DFT results

formula	symmetry	method	V/N [A^3/atom]
YZrBO5	C2/c	PBE	11.7